According to r2SCAN, perovskite-type cadmium metagermanate has a bulk modulus of 216 GPa.
At the r2SCAN+rVV10 level, BeNiO3 [R3m] shows a formation energy of -1.70 eV/atom.